{"compound": "CrFe3Te4", "space_group": "P-43m, No. 215", "method": "OFR2", "remark": "doubtful", "mean density of states in a window of roughly ±0.2 eV centred on EF [states/eV per atom]": 1.308, "near-EF spin polarization [%]": -37.76, "largest local spin magnetic moment μ_spin [μB]": 2.874}
{"compound": "Y4SbTe3S", "space_group": "Cm, No. 8", "method": "r²SCAN", "mean density of states in a window of roughly ±0.2 eV centred on EF [states/eV per atom]": 0.249}
{"compound": "Sc4Ir3", "space_group": "R-3m, No. 166", "method": "SCAN+rVV10", "mean density of states in a window of roughly ±0.2 eV centred on EF [states/eV per atom]": 0.592}
{"compound": "V4TiC5", "space_group": "R-3m, No. 166", "system": "(0001)-plane biaxial strain: +2%, cell clamped out of plane", "method": "r2SCAN+D3(BJ)", "mean density of states in a window of roughly ±0.2 eV centred on EF [states/eV per atom]": 0.394, "strain energy per atom [meV per atom]": 16.81, "half-trace of the in-plane stress tensor (compression negative) [GPa]": 14.28}
{"compound": "BaAl4", "space_group": "I4/mmm, No. 139", "method": "GGA-PBEsol", "mean density of states in a window of roughly ±0.2 eV centred on EF [states/eV per atom]": 0.279}
{"compound": "MgScPt4Si2", "space_group": "Amm2", "method": "r²SCAN", "mean density of states in a window of roughly ±0.2 eV centred on EF [states/eV per atom]": 0.289}
{"compound": "Ti3Au2In", "space_group": "P4/mmm, No. 123", "system": "16 GPa", "method": "LDA", "mean density of states in a window of roughly ±0.2 eV centred on EF [states/eV per atom]": 1.068}
{"compound": "W3Mo3Ni2", "space_group": "P4mm", "system": "+4.5% shear strain between [001] and [110]", "method": "r2SCAN+rVV10", "mean density of states in a window of roughly ±0.2 eV centred on EF [states/eV per atom]": 0.765, "strain energy per atom [meV per atom]": 13.92, "shear stress [GPa]": 6.896}
{"compound": "Ta3Mo4", "space_group": "I4mm", "method": "r²SCAN", "mean density of states in a window of roughly ±0.2 eV centred on EF [states/eV per atom]": 0.544, "energy relative to the I4/mmm phase [meV per atom]": 49.33}
{"compound": "NbPt2Se4Te2", "space_group": "Cm, No. 8", "system": "uniaxial strain ε = +1% along [010]", "method": "rev-vdW-DF2", "mean density of states in a window of roughly ±0.2 eV centred on EF [states/eV per atom]": 0.483, "strain energy per atom [meV per atom]": 0.639, "uniaxial stress (tension positive) [GPa]": 0.858}
{"compound": "CrMnPt6", "space_group": "P4/mmm, No. 123", "method": "r2SCAN-L", "mean density of states in a window of roughly ±0.2 eV centred on EF [states/eV per atom]": 1.123, "near-EF spin polarization [%]": 41.83, "largest local spin magnetic moment μ_spin [μB]": 3.935}
{"compound": "Cs2MoCl4IBr", "space_group": "I4mm, No. 107", "method": "BEEF-vdW", "mean density of states in a window of roughly ±0.2 eV centred on EF [states/eV per atom]": 0.748, "near-EF spin polarization [%]": 100, "largest local spin magnetic moment μ_spin [μB]": 1.727}
{"compound": "A7 P", "space_group": "R-3m", "system": "-2% biaxial strain in the (0001) plane", "method": "rev-vdW-DF2", "mean density of states in a window of roughly ±0.2 eV centred on EF [states/eV per atom]": 0.176, "Fermi velocity averaged over the Fermi surface [10⁵ m/s]": 6.926, "strain energy per atom [meV per atom]": 7.594, "half-trace of the in-plane stress tensor (compression negative) [GPa]": -3.796}
{"compound": "TiSnTeS3", "system": "sheet, on the lattice of ZrSnTeS3", "method": "GGA-PBEsol", "mean density of states in a window of roughly ±0.2 eV centred on EF [states/eV per atom]": 0.212}
{"compound": "Au2In4Bi", "space_group": "I4mm", "method": "GGA-PBEsol", "mean density of states in a window of roughly ±0.2 eV centred on EF [states/eV per atom]": 0.402}
{"compound": "AuZn5", "space_group": "P-62m, No. 189", "method": "GGA-PBEsol", "mean density of states in a window of roughly ±0.2 eV centred on EF [states/eV per atom]": 0.169}
{"compound": "Y2Au3Si", "space_group": "Pmm2, No. 25", "method": "TPSS", "mean density of states in a window of roughly ±0.2 eV centred on EF [states/eV per atom]": 0.456}
{"compound": "TaWNbC3", "space_group": "P3m1, No. 156", "method": "mBEEF", "mean density of states in a window of roughly ±0.2 eV centred on EF [states/eV per atom]": 0.384}
{"compound": "Hf3AlN2", "space_group": "Immm, No. 71", "method": "r²SCAN", "mean density of states in a window of roughly ±0.2 eV centred on EF [states/eV per atom]": 0.279}
{"compound": "RuB", "space_group": "P-6m2", "system": "at 3 GPa", "method": "rSCAN", "mean density of states in a window of roughly ±0.2 eV centred on EF [states/eV per atom]": 0.265, "Fermi velocity averaged over the Fermi surface [10⁵ m/s]": 6.946}
{"compound": "D022 Pd3In", "system": "(001)-plane biaxial strain: -3%, cell clamped out of plane", "method": "r²SCAN", "mean density of states in a window of roughly ±0.2 eV centred on EF [states/eV per atom]": 0.402, "Fermi velocity averaged over the Fermi surface [10⁵ m/s]": 6.656, "strain energy per atom [meV per atom]": 33.48, "half-trace of the in-plane stress tensor (compression negative) [GPa]": -12.07}
{"compound": "LaCu3Al2", "space_group": "P6/mmm, No. 191", "system": "at the lattice parameters of LaAg3Al2", "method": "PBEsol+SOC", "mean density of states in a window of roughly ±0.2 eV centred on EF [states/eV per atom]": 0.571}
{"compound": "ScAg5As", "space_group": "P4/mmm, No. 123", "system": "at the lattice parameters of ScPd5As", "method": "LDA", "mean density of states in a window of roughly ±0.2 eV centred on EF [states/eV per atom]": 0.512}
{"compound": "CsCuCoS2", "space_group": "I-4m2, No. 119", "system": "uniaxial strain ε = +4.5% along [001]", "method": "GGA-PBEsol", "mean density of states in a window of roughly ±0.2 eV centred on EF [states/eV per atom]": 0.843, "near-EF spin polarization [%]": -55.21, "largest local spin magnetic moment μ_spin [μB]": 1.864, "strain energy per atom [meV per atom]": 6.140, "uniaxial stress (tension positive) [GPa]": 2.312}
{"compound": "In3Y4Fe2", "space_group": "P2/m, No. 10", "method": "HSE", "mean density of states in a window of roughly ±0.2 eV centred on EF [states/eV per atom]": 0.438, "near-EF spin polarization [%]": -9.92, "largest local spin magnetic moment μ_spin [μB]": 2.948}
{"compound": "TiTa2Mo4", "space_group": "C2/m, No. 12", "method": "GGA-PBEsol", "mean density of states in a window of roughly ±0.2 eV centred on EF [states/eV per atom]": 0.722}
{"compound": "Zr2GeAs3", "space_group": "P-4m2, No. 115", "method": "TASK", "mean density of states in a window of roughly ±0.2 eV centred on EF [states/eV per atom]": 0.282}
{"compound": "Pt3AgCu4", "space_group": "Pmm2, No. 25", "system": "uniaxial strain ε = -1% along [010]", "method": "BEEF-vdW", "mean density of states in a window of roughly ±0.2 eV centred on EF [states/eV per atom]": 0.469}
{"compound": "Rh2CoNiAl4", "space_group": "R-3m, No. 166", "system": "at the lattice parameters of Rh2CoPtAl4", "method": "HSE", "mean density of states in a window of roughly ±0.2 eV centred on EF [states/eV per atom]": 0.218, "near-EF spin polarization [%]": 36.25, "largest local spin magnetic moment μ_spin [μB]": 1.649}
{"compound": "Co5PtCu", "space_group": "I4mm, No. 107", "system": "+2.25% shear deformation between [110] and [001]", "method": "HSE12", "remark": "doubtful: the cells may be in different spin or electronic states, so their differences needn't come from the stated change", "mean density of states in a window of roughly ±0.2 eV centred on EF [states/eV per atom]": 0.255, "near-EF spin polarization [%]": -19.46, "largest local spin magnetic moment μ_spin [μB]": 2.317}
{"compound": "CoPtPdSi3", "space_group": "P4mm, No. 99", "system": "20 GPa", "method": "GGA-PBEsol", "mean density of states in a window of roughly ±0.2 eV centred on EF [states/eV per atom]": 0.464}
{"compound": "Mg2Ni2Si3", "space_group": "C2/m, No. 12", "system": "2 GPa", "method": "GGA-PBEsol", "mean density of states in a window of roughly ±0.2 eV centred on EF [states/eV per atom]": 0.293}